formula; space group; method; remark; effective mass of electrons [m_0]
YLuO2H2; P-4m2; vdW-DF2; -; 0.75
K3NaZn2Se4; Cm; r²SCAN; -; 0.25
Li3PSe3S; Cm; BEEF-vdW; doubtful; 1.06
ordered Sr0.5Ca0.5S; R-3m; GGA-PBEsol; -; 0.40